DFT results

[r2SCAN] K5(PO4)F2 (space group Amm2, orthorhombic): formation enthalpy = -2.5 eV/atom
[r2SCAN] Ba3SrSi2O8 (space group P-3m1, trigonal): formation enthalpy = -3.2 eV/atom
[r2SCAN+U] Ba3Cu2O4F2 (space group I4/mmm, tetragonal): formation enthalpy = -2.5 eV/atom
[r2SCAN] Ba2PtIn3 (space group Cm): formation enthalpy = -0.7 eV/atom
[r2SCAN] La2Zn3InGa4 (space group P-4m2, tetragonal): formation enthalpy = -0.6 eV/atom
[r2SCAN] YbZn2(PO4)2 (space group P-1, triclinic): formation enthalpy = -2.5 eV/atom
[r2SCAN] V4ZnC2S (space group P-6m2): formation enthalpy = -0.6 eV/atom
[r2SCAN] Li3Cr2PuS6 (space group C2/m): formation enthalpy = -1.5 eV/atom
[r2SCAN] RaPu(PO4)2 (space group C2/c, monoclinic): formation enthalpy = -3.0 eV/atom
[r2SCAN] TaVGaC (space group P-6m2, hexagonal): formation enthalpy = -0.6 eV/atom
[r2SCAN] AuScS2 (space group P2/c, monoclinic): formation enthalpy = -1.4 eV/atom
[r2SCAN] Ba3LaNp2O9 (space group Cm, monoclinic): formation enthalpy = -3.4 eV/atom
[r2SCAN] Co2NiGaN (space group P4/mmm, tetragonal): formation enthalpy = -0.1 eV/atom
[r2SCAN+rVV10] KZnCrTe3 (space group P21/m, monoclinic): formation enthalpy = -0.7 eV/atom
[r2SCAN] CrNi2Rh3 (space group Cmmm, orthorhombic): formation enthalpy = 0.0 eV/atom
[r2SCAN] K3Ca2NpO6 (space group C2/m, monoclinic): formation enthalpy = -2.7 eV/atom
[r2SCAN] Y2SeS (space group R-3m, rhombohedral): formation enthalpy = -2.2 eV/atom
[r2SCAN+U+rVV10] InVF3 (space group C2/m): formation enthalpy = -2.5 eV/atom
[r2SCAN+rVV10] C9H7I2Mo (space group P-1, triclinic): formation enthalpy = 0.0 eV/atom
[r2SCAN+U] RbPu2F7 (space group Cmmm, orthorhombic): formation enthalpy = -3.9 eV/atom
[r2SCAN] NaCuZr2Se5 (space group Cmcm): formation enthalpy = -1.4 eV/atom
[r2SCAN] MgZr6Bi (space group Amm2, orthorhombic): formation enthalpy = -0.1 eV/atom
[r2SCAN] Mn4CoGaN2 (space group P-6m2, hexagonal): formation enthalpy = -0.3 eV/atom
[r2SCAN+rVV10] C12H12N2O3 (space group P-1, triclinic): formation enthalpy = -0.1 eV/atom
[r2SCAN] V2PdPt (space group P4/mmm): formation enthalpy = -0.4 eV/atom
[r2SCAN+rVV10] C15H15NO (space group P21): formation enthalpy = -0.1 eV/atom
[r2SCAN] RhPd5 (space group Cmmm, orthorhombic): formation enthalpy = 0.0 eV/atom
[r2SCAN+rVV10] In8Bi3 (space group C2/m): formation enthalpy = 0.0 eV/atom
[r2SCAN] Cu4ZnAl (space group C2/m, monoclinic): formation enthalpy = -0.1 eV/atom
[r2SCAN] HfPt5P (space group P4/mmm, tetragonal): formation enthalpy = -0.9 eV/atom
[r2SCAN] MgHfRh2 (space group P4/mmm, tetragonal): formation enthalpy = -0.9 eV/atom
[r2SCAN] La3GdHf4O14 (space group R-3m, rhombohedral): formation enthalpy = -3.8 eV/atom